Simulation summary

Crystal; Symmetry; measured; Method; Result
Li₅Ni₂F₁₂; P312; -; r²SCAN+U; density 3.53 g/cm³
lanthanum copper oxysulfide; P4/nmm; band gap 3.1 eV (298 K); DD-r²SCANH with spin-orbit coupling; computed energy gap 3.08 eV
Ba2ZnP2; Ibam; -; LAK; atomic volume 29.5 Å^3/atom
CaBe₂AsP; P3̄m1; -; DFT (r2SCAN); ΔHf -0.80 eV per atom
NaNiInF₆; P4₂nm; -; r²SCAN+U; atomic volume 12.9 Å^3/atom
FePd₃B; Pnma; -; DFT (r2SCAN); "largest local moment 3.44 μ_B; saturation magnetic polarisation Js 0.00 T; magnitude of the spin polarization at the Fermi level 0.0 %; energy change from FM to the most stable non-FM ordering -7 meV per magnetic atom"
Ag4PbCu2O8; I4/mmm; -; DFT (r2SCAN); ΔHf -0.46 eV per atom
CsHgF; Pnma; -; DFT (r2SCAN); atomic volume 30.4 Å^3/atom
KAuPb; P6₃/mmc; -; DFT (r2SCAN); computed energy gap 0.00 eV
Au₂HfCl₄F₂; Fmmm; -; r²SCAN+rVV10; ΔHf -1.82 eV per atom
Li₃MnN₂; Ibam; -; DFT (r2SCAN); "largest local moment 2.91 μ_B; saturation magnetic polarisation Js 0.21 T; magnitude of the spin polarization at the Fermi level 36 %; energy change from FM to the most stable non-FM ordering -115 meV per magnetic atom"
K₂SrWO₅; Imm2; -; DFT (PBEsol); density 4.66 g/cm³
Li₂Ag₄O₃; C2/m; -; mBJ; computed Tran–Blaha modified Becke–Johnson (TB-mBJ) electronic band gap 1.59 eV
MnPO₄·6H₂O; Cc; -; r²SCAN+U+rVV10; "density 2.30 g/cm³; E_hull (compound itself excluded from the hull) 34 meV/atom"
Fe2IBr3; P1; -; PBE+U; "largest local moment 3.60 μ_B; saturation magnetic polarisation Js 0.00 T; energy change from FM to the most stable non-FM ordering -4 meV per magnetic atom"
anti-rutile dititanium nitride; -; density 4.91 g/cm³ (X-ray density); DFT (r2SCAN); "density 4.95 g/cm³; E_hull (compound itself excluded from the hull) -70 meV/atom; energy of cohesion 6.18 eV per atom; density of states at the Fermi level 0.45 per eV per atom"